First-principles data

## monoclinic ordered Sn0.5Ge0.5O2(010) surface in P2_1/c, 9.3-Å-thick slab
SCAN results
electron affinity: 6.33 eV

## zinc-blende InSb in F-43m, (110) surface, 14.1 Å film
GGA-PBE results
surface energy: 0.36 J/m²

## trigonal Ti2Si3C5 in P3m1
SevenNet-0 (machine-learned potential) results
elastic constant C44: 23.43 GPa

## rhombohedral Tl2O in R-3m, atomically thin sheet, N = 4 layers
r²SCAN+D3(BJ) results
ionization energy: 4.88 eV